Calculated properties

When the Langmuir–Hinshelwood step MoO2Br2* + Al* → MoO2Br* + AlBr* on the (110) surface of Mo precovered with 14.3 Al per nm² (periodic surface cell of 1.12 square nanometres) is calculated with rev-vdW-DF2, the d_TS(Mo-Br), breaking bond is 3.17 Å, the TS Br···Al distance (bond formation) is 2.48 Å, the rigid-slab imaginary frequency at the first-order saddle point, given as a positive number is 50 1/cm and the ΔE_ZPE‡ for the forward reaction is -0.01 eV.